Calculated properties

Q: What does r2SCAN+D4 give for TiNbTe4 [Cmcm]?
A: The E_form is -0.65 eV/atom.

In experiments on Ni(NO3)2 (phase not stated), the formation enthalpy is -415 kJ/mol (298.15 K).
Task: estimate the r2SCAN+U+rVV10 result for Ni(NO3)2 (nickel(II) nitrate) [P-1].
Answer: E_form -0.56 eV/atom